DFT results

Compound; Space group; Case; Theory; Remark; [E(slab + n O) − E(slab) − (n/2) E(O2)]/n without ZPE [eV]
CuAl2; I4/mcm; free-standing 0.75 nm thick (101) film, 12 atomic layers, both faces Al-terminated and cut 0.34 Å above the next Cu layer, with 4.3 O atoms/nm² adsorbed in an ordered layer on the top face; DFT-r2SCAN; not checked against measurements; -4.07